Pm-3m SrTl(110) on Pca21 ZrO2(110) by r2SCAN+rVV10 (remark: this method failed a lab check: work of separation) => work of separation 1.32 J/m²
cubic PbTe(100)/cubic SrO(100) by r2SCAN+rVV10 => work of separation 0.500 J/m², shortest distance across 2.26 Å, interface dipole 1.09 eV
Fm-3m Rh(110) on Pnma YAlO3(001) by r2SCAN+rVV10 (remark: this method failed a lab check: work of separation) => work of separation 1.88 J/m²
orthorhombic SiSe2(010)/cubic CdS(100) by r2SCAN+rVV10 => work of separation 0.366 J/m², shortest distance across 3.11 Å, interface dipole -0.740 eV
ZrN(001) (rock salt type) with a NiAl(110) overlayer by r2SCAN+rVV10 => work of separation 2.35 J/m², work of adhesion (at most twice the metal's surface energy) 2.35 J/m², contact angle 79.8 degrees, spacing 2.39 Å
orthorhombic BaPdS2(110)/trigonal MgI2(0001) by r2SCAN+rVV10 => work of separation 0.225 J/m², shortest distance across 3.55 Å, interface dipole 0.0297 eV
cubic LaRu2(110)/cubic InAs(110) by r2SCAN+rVV10 (remark: this method failed a lab check: work of separation) => work of separation 2.28 J/m²
Heusler Co2FeSi(111)/fluorite-type PtIn2(111) by r2SCAN+rVV10 => work of separation 2.79 J/m², shortest distance across 2.52 Å, contact potential 0.436 eV
tetragonal V5Si3(101)/hexagonal Ru(0001), coincidence cell 2 by r2SCAN+rVV10 => work of separation 5.36 J/m², shortest distance across 2.38 Å, contact potential -0.750 eV
Fm-3m Al(100) on P-3m1 SrMg2Sb2(10-11) by r2SCAN+rVV10 (remark: this method failed a lab check: work of separation) => work of separation 0.692 J/m²
cubic Cu3Au(110)/cubic GaN(110) by r2SCAN+rVV10 (remark: this method failed a lab check: work of separation) => work of separation 1.88 J/m²
bcc Mo(110)/ferroelectric orthorhombic ZrO2(100), coincidence cell 3 by r2SCAN+rVV10 (remark: this method failed a lab check: work of separation) => work of separation 2.16 J/m²
orthorhombic HfTe5(010)/cubic FeCo(110) by r2SCAN+rVV10 => work of separation 1.50 J/m², shortest distance across 2.43 Å, contact potential -0.368 eV
α2-Ti3Al(0001)/tetragonal MoO2(101) by r2SCAN+rVV10 => work of separation 4.65 J/m², shortest distance across 2.02 Å
rock-salt MgO(100)/orthorhombic LaAsTe(101) by r2SCAN+rVV10 => work of separation 0.452 J/m², shortest distance across 2.49 Å, interface dipole -1.03 eV
Pnma TiSi(001) on C2/m Ga2O3(100) by r2SCAN+rVV10 (remark: this method failed a lab check: work of separation) => work of separation 0.949 J/m²